Ba3GaSb3 (Pnma): calculated and measured properties

### Density
| source | value | notes |
|---|---|---|
| r2SCAN+rVV10 | 5.25 g/cm³ | calculated |
| experiment | 5.28 g/cm³ | orthorhombic, calculated from X-ray cell |